Computed values

When Ti5 cluster on Rh(111) (most stable configuration found, no reaction with the surface) is calculated with r²SCAN+rVV10 (remark: this method missed its lab check; a larger cell may hold a lower, longer shape; rests on an intact structure that is metastable against reacting with the surface; the program warned about an electronic state; the slab's magnetism may be an artefact), the E_3 + E_2 − EN (adsorbed clusters, N the total number of atoms) is -0.97 eV.